Simulation summary

Calculations on ScTi$_5$W$_2$Zn$_4$ (space group I4/mmm) with PET-OMat-S (machine-learned potential) yield a θ$_D$ from elastic constants of 325.3 K.

Calculations on AuLiCu$_2$ (space group P4/mmm) with hybrid DFT (HSE06) yield a θ$_D$ from elastic constants of 264.1 K.

Calculations on TaCo$_2$Al (space group P4/mmm) with DFT (PBEsol) yield a θ$_D$ from elastic constants of 433.1 K.

With DFT (PBEsol), we obtain for KSnAs (space group P3m1) a θ$_D$ from elastic constants of 204.5 K.

Calculations on RaAlO$_6$I (space group P312) with DFT (PBEsol) yield a θ$_D$ from elastic constants of 376.7 K.

Calculations on SrPtAs$_2$ (space group P2/m) with hybrid DFT (HSE06) yield a θ$_D$ from elastic constants of 236.9 K.

Calculations on Ca$_2$Li$_2$SeTeF$_2$ (space group P4mm) with hybrid DFT (HSE06) yield a θ$_D$ from elastic constants of 339.9 K.

With DFT (PBEsol), we obtain for Ta$_3$ZrC$_4$ (space group Pmmm) a θ$_D$ from elastic constants of 617.9 K.

With HISS+SOC, we obtain for BaGa$_2$O$_4$ (space group I4$_1$/a) a θ$_D$ from elastic constants of 298.3 K.

With DFT (PBEsol), we obtain for Y$_3$CuPbS$_7$ (space group P6$_3$) a θ$_D$ from elastic constants of 283.2 K.

Calculations on ordered Mg$_{0.5}$Zn$_{0.5}$Se (space group P3m1) with DFT (PBEsol) yield a θ$_D$ from elastic constants of 244.5 K.

With DFT (PBEsol), we obtain for BaLaNi2Ru2Ge4 (space group C222) a θ$_D$ from elastic constants of 322.7 K.

With DFT (PBEsol), we obtain for ordered CdSe$_{0.2}$Te$_{0.8}$ (space group R3m) a θ$_D$ from elastic constants of 163.7 K.

With DFT (PBEsol), we obtain for Cd2Zn2S3Se (space group P3m1) a θ$_D$ from elastic constants of 246.2 K.

Calculations on OsP$_4$ (space group C222$_1$) with LDA+U yield a θ$_D$ from elastic constants of 554.8 K.

Calculations on KInSi$_2$O$_6$ (space group C2/c) with DFT (PBEsol) yield a θ$_D$ from elastic constants of 530.3 K.